DFT results

## cubic Ag$_3$Al (Pm-3m), neutral aluminum on the silver site, supercell size: 32 atoms, chemical potential limit: Al-rich
PBE results
formation enthalpy: -0.10 eV

## CdZnSeTe (R3m), Ga substituting for Zn, 1 in 7
PET-OMat-S+D3(BJ) (machine-learned potential) results
substitution energy: 0.65 eV

## rutile-type O$_2$Si, silver-for-silicon substitution, 1/8 substitution
PBEsol+D3 results
remark: doubtful: it includes the strain energy of another functional's geometry
substitution energy: 10.97 eV

## triclinic CN$_7$Si$_6$ (P1), middle one of the dopant pairs
PBEsol results
minimum distance between the two carbon atoms: 3.443 Å

## SnSi (I-4m2), (100) surface, 13.4 Å film
RPBE results
density of states within about 0.2 eV of the Fermi energy: 0.519 states/eV per atom

## monoclinic C$_3$Ge$_5$Si$_6$Sn$_2$ (C2)
PBE results
V/N: 18.7 Å³ per atom

## willemite-II N$_4$Si$_3$, neutral vacancy on the nitrogen sublattice, supercell of 28 atoms
PBEsol results
mean outward relaxation of the nearest neighbours around the defect: -0.068 Å
maximum atomic displacement in the host lattice: 0.079 Å

## cubic CaHfIrZn (F-43m)
PBE results
remark: doubtful: it includes the strain energy of another functional's geometry
E$_f$: -0.32 eV atom⁻¹

## monoclinic Lu$_2$NbO$_8$Ta (P2)
MACE-MPA-0 (machine-learned potential) results
Voigt–Reuss–Hill shear modulus: 52.45 GPa
Hill-averaged Young's modulus: 137.4 GPa
frequency of the highest optical mode at Γ in the computed cell: 779.3 cm-1
mixing energy relative to LuTaO$_4$ and LuNbO$_4$ in the P2/c structure: 3.030 meV/atom
Hill-averaged Poisson ratio: 0.310
polycrystalline longitudinal sound velocity: 4.817 km s⁻¹

## orthorhombic C$_3$TiV$_2$ (Immm)
PBEsol results
density of states within about 0.4 eV of the Fermi energy: 0.433 states/eV per atom
direction-averaged ω$_p$: 5.032 eV
orientation-averaged ρλ product: 9.141 10⁻¹⁶ Ω m²
mixing energy relative to TiC and VC in the Fm-3m structure: -1.877 meV/atom

## monoclinic AsIn$_4$P$_3$ (Cm), (010)-oriented surface, 8.4 Å thick layer
HSE06@PBE results
CBM depth below vacuum: 3.70 eV

## Bi3SbSe2Te4 (Cm)
PBEsol results
V/N: 31.2 Å³ per atom

## MoRh (P-6m2)
PBEsol results
V/N: 14.3 Å³ per atom

## MgO (Fm-3m), (001) surface, 12.6 Å film
SCAN results
CBM depth below vacuum: 1.24 eV
measured: MgO (rocksalt, Fm-3m): electron affinity = 0.85 eV (300 K)

## LaOSbZn, (100)-oriented film, around 8 Å in thickness, indices relative to the ordered structure's axes, outermost Sb exchanged for Bi
HSE06 results
theoretical minimum direct energy gap: 0.874 eV

## orthorhombic Mg$_2$O$_3$Zn (Immm), (010)-oriented surface, 4.2 Å thick layer
LDA results
ionisation energy: 5.33 eV

## monoclinic MoSTe (Cm), 2D form, 1L nanosheet
LDA results
CBM depth below vacuum: 4.06 eV

## monoclinic MoSi$_6$W$_2$ (C2/m)
PET-MAD-S 1.6 (machine-learned potential) results
bulk modulus B: 200 GPa

## monoclinic AgAl (P2/m), (100)-oriented surface, 3.7 Å thick layer
PBE results
density of states within about 0.2 eV of the Fermi energy: 0.306 states/eV per atom

## triclinic GeN$_4$Si$_2$ (P1), neutral vacancy on the nitrogen sublattice (site 9 of 16), 28-atom supercell, referenced to the pure elements
PBE results
remark: doubtful: it includes the strain energy of another functional's geometry
formation enthalpy: 3.73 eV

## rhombohedral CoGe$_2$NiSi$_2$ (R-3m), (11-20)-oriented surface, 7.7 Å thick layer
PET-OMat-S (machine-learned potential) results
E$_{surf}$: 1.16 J m⁻²

## rhombohedral SbScSe$_2$Te (R3m)
LDA results
remark: doubtful: the gap is so narrow that the bands may be inverted
hole effective mass (harmonic mean over directions): 0.166 mₑ

## tetragonal HfO$_2$, (100)-oriented surface, 5.4 Å thick layer
HSE06@PBE results
CBM depth below vacuum: 1.59 eV
measured: HfO2 (phase not stated): electron affinity = 2.7 eV

## orthorhombic Ge$_7$Si (Pmn2$_1$), antimony-for-silicon substitution, 1/4 substitution
PET-OMAD-S+D3(BJ) (machine-learned potential) results
substitution energy: 0.69 eV